compound & space group & case & theory & electron work function [eV] \\
\hline
YIrO5 & C2/c & (110) surface, terminated by a half layer of O, with O, O and Y beneath & r2SCAN & 6.26 \\